Calculations on tetragonal AsIn4PSb2 [I-4] with MACE-MPA-0+D3(BJ) (machine-learned potential) yield a lowest ω_opt(Γ) (< 0 if imaginary) of 41.37 cm⁻¹.

Calculations on Sb4S5Te [C2/m] with DFT (PBEsol) yield a lowest ω_opt(Γ) (< 0 if imaginary) of -95.97 cm⁻¹.